Calculated properties

Formula	Space group	Theory	Polycrystalline transverse sound velocity [km s⁻¹]	Debye temperature (elastic) [K]
rhombohedral SnGe2Si3N8	R-3m	DFT-PBEsol	5.678	877.6